Calculated properties

1. As$_3$Ca$_5$O$_{14}$ [#176]: r²SCAN EFG V$_{zz}$ (As) -2.07 ×10²¹ V/m², asymmetry parameter of the electric field gradient at As 0.39, magnitude of e²qQ/h at the As site 15.6 MHz, highest As NQR frequency 7.99 MHz
2. Rb3Pu2Br8 [C2/m]: r2SCAN+U d$_{NN}$(Pu–Br) 2.88 Å, d$_{NN}$(Rb–Br) 3.32 Å